First-principles data

Within vdW-DF2, Zr6ZnSb2 in P-62m is found to have a V/N of 23.5 Å3/atom.

Within GGA-PBEsol, Y₂Mn₃FeSi₄ in P4̄m2 is found to have a formation energy per atom of -0.70 eV/atom.

TaMoRh₈ in Cmmm (-2% (001) biaxial strain) was studied in r²SCAN, where its largest Rh–ligand distance in the first coordination shell equals 2.743 angstrom and its out-of-plane strain normal to (001) equals 2.208 %.

Within WC, orthorhombic distrontium germanide is found to have a hole effective mass m_h* harmonically averaged over directions of 0.204 m_0.